Simulation summary

Sc on Ti's site in anatase TiO2 [I41/amd] (charge -1, atom: O with 2 Ti at 1.90 to 1.91 Å and 1 Sc at 2.12 Å, 2.1 Å from the defect) was studied in HSE06 ΔSCF on r2SCAN geometries (remark: such values missed their lab check), where its O 1s core-level shift (CLS) referenced to the ideal bulk crystal equals -0.30 eV.
the gas-phase dissociative ionization e⁻ + ZnCl2(NHMe2) → ZnCl(NHMe2) + Cl⁺ + 2 e⁻ was studied in PBE0-D3(BJ)//ωB97X-D3(BJ) (remark: not checked against measurements), where its thermodynamic threshold energy at 0 K equals 17.59 eV.
Within LC-ωPBE-D3(BJ)/SMD//B3LYP-D4 with no outer waters, the aqueous conversion of [Sn(C3H2O4)(OH)2(H2O)2] (octahedral, singlet, ligand bound by 2 carboxyl O) to [Sn(C3H3O4)(OH)3(H2O)2] (octahedral, singlet, ligand bound by 1 carboxyl O, protonated at carboxyl O) (balanced by liquid water; ligand, in any protonation state: malonate) (remark: not checked against measurements) is found to have a Gibbs energy change under standard-state conditions at 25 °C of 18.2 kJ/mol.
Within DFT-PBEsol, a random distribution of interstitial oxygen in metallic rhodium [#225] (c = 5.8/100 per lattice site) is found to have a N(E_F) of 1.3 states/(eV atom).
fluorinated bixbyite In2O3(111), with 10.1 F per nm² was studied in r2SCAN+rVV10 (remark: one of several forms of this termination; this level lies at the slab's back; a thin slab's edges, which may be those of its other face), where its valence band maximum relative to vacuum equals -7.66 eV.
Within ωB97M-V without VV10//ωB97X-D3(BJ), gaseous CrOF2 (name: difluorooxochromium) is found to have a dipole moment of 0.66 D.
Within r2SCAN+rVV10, the reaction H* + H* → H2(g) (recombinative desorption) at two bonded surface atoms (Ga-H and As-H) on otherwise clean GaAs(111)A-2×2 (1.66 nm² supercell) is found to have a ΔE_ZPE of activation of -0.09 eV and a difference in zero-point energy between the separated products and the reactant state (products minus reactant) of -0.12 eV.
Within DFT-PBEsol, w-ZnO:Mg with Mg at 75% of cation sites (unstressed, one Mg36Zn12O48 SQS, uniform polarity inversion across the flat-layer hexagonal state) (remark: not checked against measurements) is found to have a polarization switching barrier of 12.8 meV per formula unit and an energy of the switched state relative to the initial state, with the dopant sites unchanged of -0.2 meV per formula unit.